DFT results

r²SCAN+U run on Cr3NiO6 (space group R3) finished: density = 5.36 g/cm³, energy above the lowest-energy combination of other phases = 29 meV/atom, N(EF) = 0.20 per eV per atom
r²SCAN+U run on NbMnF6 (space group Fm-3m) finished: net magnetization = 0.0 Bohr magnetons per atom
GGA-PBE run on Ir3DyB2 (space group P6/mmm) finished: cell volume per atom = 14 Å3/atom
r2SCAN meta-GGA run on Bi6Mn5Lu (space group P-3m1) finished: cell volume per atom = 25 Å3/atom
GGA-PBE run on As (space group Im-3m) finished: formation energy from the elements = 0.4 eV per atom [experiment: As (γ, yellow, cubic): formation enthalpy = 3.5 kcal/mol, or 0.152 eV/atom (298 K, relative to gray alpha As)]
GGA-PBE run on FeNiS15 (space group P1) finished: density = 1.91 g/cm³, energy above the lowest-energy combination of other phases = 86 meV/atom, cohesive energy of the solid = 3.33 eV per atom
r2SCAN meta-GGA run on rhombohedral NaN3 finished: cell volume per atom = 14 Å3/atom
GGA-PBE run on Ru3WLu2 (space group P-3m1) finished: formation energy from the elements = -0.2 eV per atom